DFT results

compound	system	theory	remark	result
α-cristobalite SiO2(101) surface with 4.9 single silanols/nm²	etch step (*O)3GeF + HCl(g) → (*O)2GeClF + *OH (HCl breaking the Ge-O back bond; Ge in place of the reacting Si atom), 1.63 nm² surface cell	r2SCAN+rVV10	-	change in the slab's outward dipole per simulation cell from the unreacted surface to the products before desorption 0.03 e Å
(2×1)-reconstructed Ge(100) surface with each dimer atom capped by a single H	etch step (*Ge)GeF3 + H2O(g) → *GeH + GeF3(OH)(g) (H2O breaking the last Ge-Ge back bond; once the site has reacted with 2 HF), 1.28 nm² surface cell	r2SCAN+rVV10	may include the relief of strain in an etched pit	outward dipole difference per cell, μ_final − μ_initial, between the surfaces after and before the step, with any gaseous product desorbed 0.38 e Å